DFT results

HSE06 hybrid DFT run on altaite (PbTe) finished: calculated electronic band gap = 1.09 eV [observed: band gap = 0.29 eV (NaCl type, at L)]